{"formula": "Ge4SeTe3", "sg": "#8", "case": "bromine substitutional on selenium (Br_Se), substitution level 1/4", "xc": "DFT (PBEsol)", "ΔE_sub [eV]": 0.39}
{"formula": "YAuO", "sg": "P4/nmm", "case": "Ta substituting for Y, 1 in 8", "xc": "DFT (PBEsol)", "ΔE_sub [eV]": 2.89}